DFT results

[r²SCAN+U+rVV10 and HSE06] Cs3Mo2Br9 (P63/mmc): high-frequency dielectric constant = 3.44, ionic dielectric constant = 2.26, optical refractive index = 1.85, optical birefringence = 0.074, reflectance R (hν < E_g) = 0.090, optical polarizability = 50.2 Å³ per formula unit
[HSE06] La2SiO4(CO3) (P-1): high-frequency dielectric constant = 3.29, optical refractive index = 1.81, optical birefringence = 0.089, reflectance R (hν < E_g) = 0.084, optical polarizability = 14.7 Å³ per formula unit
[r²SCAN+rVV10 and HSE06] C16H8Cl2N6NiO4 (P-1): high-frequency dielectric constant = 3.38, ionic dielectric constant = 0.93, optical refractive index = 1.84, optical birefringence = 0.488, reflectance R (hν < E_g) = 0.087, optical polarizability = 39.3 Å³ per formula unit
[HSE06] CdVO3 (Pnma): high-frequency dielectric constant = 4.03, optical refractive index = 2.01, optical birefringence = 0.032, reflectance R (hν < E_g) = 0.112, optical polarizability = 8.05 Å³ per formula unit
[r2SCAN] Zn2SeS (P-4m2): high-frequency dielectric constant = 5.90, ionic dielectric constant = 3.12, optical refractive index = 2.43, optical birefringence = 0.001, reflectance R (hν < E_g) = 0.174, optical polarizability = 12.5 Å³ per formula unit
[HSE06] orthorhombic SiAs2 (Pbam): high-frequency dielectric constant = 9.96, optical refractive index = 3.16, optical birefringence = 0.471, reflectance R (hν < E_g) = 0.269, optical polarizability = 12.5 Å³ per formula unit
[r2SCAN] lithium dysprosium tetraphosphate (C2/c): high-frequency dielectric constant = 2.61, ionic dielectric constant = 3.61, optical refractive index = 1.62, optical birefringence = 0.020, reflectance R (hν < E_g) = 0.055, optical polarizability = 18.4 Å³ per formula unit
[HSE06] KLi6TaO6 (R-3m): high-frequency dielectric constant = 3.09, optical refractive index = 1.76, optical birefringence = 0.027, reflectance R (hν < E_g) = 0.076, optical polarizability = 13.6 Å³ per formula unit
[r²SCAN and r²SCAN+rVV10] Mg4Se3S (Pmn21): high-frequency dielectric constant = 4.13, ionic dielectric constant = 2.48, optical refractive index = 2.03, optical birefringence = 0.025, reflectance R (hν < E_g) = 0.116, optical polarizability = 24.5 Å³ per formula unit
[HSE06] Rb2PuO2Cl4 (C2/m): high-frequency dielectric constant = 2.77, optical refractive index = 1.66, optical birefringence = 0.109, reflectance R (hν < E_g) = 0.062, optical polarizability = 20.5 Å³ per formula unit
[r2SCAN] SnGe3O8 (Immm): high-frequency dielectric constant = 4.09, ionic dielectric constant = 10.5, optical refractive index = 2.02, optical birefringence = 0.086, reflectance R (hν < E_g) = 0.115, optical polarizability = 14.6 Å³ per formula unit
[r²SCAN and r²SCAN+rVV10] AuAsTe (Pca21): high-frequency dielectric constant = 19.2, ionic dielectric constant = 1.03, optical refractive index = 4.38, optical birefringence = 1.493, reflectance R (hν < E_g) = 0.395, optical polarizability = 16.0 Å³ per formula unit
[HSE06] BZO (R-3c): high-frequency dielectric constant = 4.24, optical refractive index = 2.06, optical birefringence = 0.001, reflectance R (hν < E_g) = 0.120, optical polarizability = 9.22 Å³ per formula unit; vs experiment: BaZrO3 (Pm-3m): electronic permittivity = 4
[HSE06] zinc telluride (P6422): high-frequency dielectric constant = 10.1, optical refractive index = 3.17, optical birefringence = 0.322, reflectance R (hν < E_g) = 0.271, optical polarizability = 9.14 Å³ per formula unit; vs experiment: ZnTe (cubic, F-43m): refractive index = 2.99 (at 633 nm); ZnTe (zincblende, F-43m): electronic permittivity = 7.3
[HSE06] Bi2SnO5 (Pnma): high-frequency dielectric constant = 5.05, optical refractive index = 2.25, optical birefringence = 0.235, reflectance R (hν < E_g) = 0.148, optical polarizability = 16.8 Å³ per formula unit
[HSE06] SrGeN2 (I-42d): high-frequency dielectric constant = 5.03, optical refractive index = 2.24, optical birefringence = 0.100, reflectance R (hν < E_g) = 0.147, optical polarizability = 7.84 Å³ per formula unit
[HSE06] K7TaAs4 (Pmn21): high-frequency dielectric constant = 5.17, optical refractive index = 2.27, optical birefringence = 0.033, reflectance R (hν < E_g) = 0.151, optical polarizability = 52.6 Å³ per formula unit
[r²SCAN+U and PBEsol+U] Bi2Fe4O9 (Pbam): high-frequency dielectric constant = 6.37, ionic dielectric constant = 11.5, optical refractive index = 2.52, optical birefringence = 0.114, reflectance R (hν < E_g) = 0.187, optical polarizability = 31.4 Å³ per formula unit
[HSE06] yttrium calcium oxoborate (Cm): high-frequency dielectric constant = 2.90, optical refractive index = 1.70, optical birefringence = 0.038, reflectance R (hν < E_g) = 0.068, optical polarizability = 20.6 Å³ per formula unit; vs experiment: size of the birefringence = 0.043 (single crystal, at 532 nm); Ca4YO(BO3)3 (Cm): refractive index = 1.7152 (single crystal, at 1061 nm, middle principal value, Nd-doped)
[r2SCAN] In3GaP4 (P-43m): high-frequency dielectric constant = 9.72, ionic dielectric constant = 2.82, optical refractive index = 3.12, optical birefringence = 0.000, reflectance R (hν < E_g) = 0.265, optical polarizability = 34.5 Å³ per formula unit
[HSE06] Ba2BiTaS6 (C2/m): high-frequency dielectric constant = 9.59, optical refractive index = 3.10, optical birefringence = 0.075, reflectance R (hν < E_g) = 0.262, optical polarizability = 45.8 Å³ per formula unit
[HSE06] Mg3CdS4 (P-43m): high-frequency dielectric constant = 4.07, optical refractive index = 2.02, optical birefringence = 0.000, reflectance R (hν < E_g) = 0.114, optical polarizability = 22.5 Å³ per formula unit
[HSE06] SrLaVO4 (I4mm): high-frequency dielectric constant = 4.46, optical refractive index = 2.11, optical birefringence = 0.025, reflectance R (hν < E_g) = 0.128, optical polarizability = 12.1 Å³ per formula unit
[r2SCAN] LiBeBO3 (P-1): high-frequency dielectric constant = 2.62, ionic dielectric constant = 3.22, optical refractive index = 1.62, optical birefringence = 0.079, reflectance R (hν < E_g) = 0.056, optical polarizability = 4.23 Å³ per formula unit
[r²SCAN+U and HSE06] CsCrF4 (P-62m): high-frequency dielectric constant = 2.26, ionic dielectric constant = 3.87, optical refractive index = 1.50, optical birefringence = 0.013, reflectance R (hν < E_g) = 0.040, optical polarizability = 7.31 Å³ per formula unit
[r²SCAN+U and HSE06] CuMgCoF6 (C2/c): high-frequency dielectric constant = 2.31, ionic dielectric constant = 3.60, optical refractive index = 1.52, optical birefringence = 0.029, reflectance R (hν < E_g) = 0.043, optical polarizability = 7.27 Å³ per formula unit
[HSE06] SnNS (P21/c): high-frequency dielectric constant = 7.65, optical refractive index = 2.77, optical birefringence = 1.332, reflectance R (hν < E_g) = 0.220, optical polarizability = 12.3 Å³ per formula unit
[r²SCAN+U and HSE06] NiGeIrO6 (P-31c): high-frequency dielectric constant = 8.64, ionic dielectric constant = 10.3, optical refractive index = 2.94, optical birefringence = 0.437, reflectance R (hν < E_g) = 0.242, optical polarizability = 15.9 Å³ per formula unit
[HSE06] SrLaRhO4 (I4mm): high-frequency dielectric constant = 5.17, optical refractive index = 2.27, optical birefringence = 0.002, reflectance R (hν < E_g) = 0.151, optical polarizability = 13.5 Å³ per formula unit
[HSE06] CsVO(PO4) (P212121): high-frequency dielectric constant = 2.58, optical refractive index = 1.61, optical birefringence = 0.049, reflectance R (hν < E_g) = 0.054, optical polarizability = 11.4 Å³ per formula unit
[r²SCAN and r²SCAN+rVV10] Mg2Ga2Se4S (P-3m1): high-frequency dielectric constant = 5.98, ionic dielectric constant = 4.79, optical refractive index = 2.45, optical birefringence = 0.044, reflectance R (hν < E_g) = 0.176, optical polarizability = 30.2 Å³ per formula unit
[r2SCAN] Ba2As6O11 (P1): high-frequency dielectric constant = 3.65, ionic dielectric constant = 8.21, optical refractive index = 1.91, optical birefringence = 0.153, reflectance R (hν < E_g) = 0.098, optical polarizability = 36.0 Å³ per formula unit